First-principles data

DFT (r2SCAN) gives the (11-20) surface of TiZnGa (P-6m2) (8.4 Å film) a mean distance to the nearest neighbour of 2.570 Å, a distance between the film's outermost nuclei of 6.767 Å and a shortest distance between two atoms of 2.386 Å.
DFT (r2SCAN) gives the rhombohedral Al4 Pt2 Ru1(10$\bar{1}$1) surface (R$\bar{3}$m) (10.8 Å thick film) a mean distance to the nearest neighbour of 2.495 Å, a distance between the film's outermost nuclei of 9.634 Å and a shortest distance between two atoms of 2.448 Å.
DFT (r2SCAN) predicts that the orthorhombic Al6 Cu5 Ni1(0 1 0) surface (Cmmm) (18.5 Å thick film) has a mean distance to the nearest neighbour of 2.517 Å, a distance between the film's outermost nuclei of 16.92 Å and a shortest distance between two atoms of 2.444 Å.
hybrid DFT (HSE06) predicts that the rhombohedral Hg2 Mg1 Te4 Zn1(11$\bar{2}$0) surface (R3m) (11.3 Å thick film) has a mean distance to the nearest neighbour of 2.723 Å, a distance between the film's outermost nuclei of 9.752 Å and a shortest distance between two atoms of 2.602 Å.
hybrid DFT (HSE06) predicts that the ullmannite-type IrSbSe(0 0 1) surface (12.4 Å thick film) has a mean distance to the nearest neighbour of 2.503 Å, a distance between the film's outermost nuclei of 10.85 Å and a shortest distance between two atoms of 2.366 Å.
DFT (PBEsol) predicts that the γ′-Ni$_{3}$Al(3 1 1) surface (5.3 Å thick film) has a mean distance to the nearest neighbour of 2.403 Å, a distance between the film's outermost nuclei of 4.106 Å and a shortest distance between two atoms of 2.376 Å.
DFT (r2SCAN) gives the monoclinic Cd1 Pb5 S6(0 1 0) surface (C2/m) (6.2 Å thick film) a mean distance to the nearest neighbour of 2.802 Å, a distance between the film's outermost nuclei of 3.931 Å and a shortest distance between two atoms of 2.704 Å.
hybrid DFT (HSE06) predicts that the (100) surface of BaY2NiO5 (Immm) (7.5 Å film) (remark: not the ground state) has a mean distance to the nearest neighbour of 2.178 Å, a distance between the film's outermost nuclei of 6.215 Å and a shortest distance between two atoms of 1.940 Å.